| compound | space group | method | average distance from the Mn site to its 6 nearest neighbors [Å] |
|---|---|---|---|
| Co$_{3}$WMn | Cc | PBEsol | 2.448 |
| Mn$_{4}$SrBaO$_{6}$ | C2/m | PBEsol | 2.288 |
| NbMnS$_{4}$ | P2/m | r2SCAN+D3(BJ) | 2.397 |
| MnGe$_{7}$SeTe$_{7}$ | Cm | r2SCAN | 2.945 |